Simulation summary

According to DFT (r2SCAN), the (0001) facet of GdCd3 (P6_3/mmc, hexagonal) (7.4 Å film) has a work function Φ of 3.7 eV. According to DFT-PBEsol, the (100) facet of Hf4ZrC2N3 (C2/m, monoclinic) (9.3 Å film) has a work function Φ of 3.9 eV.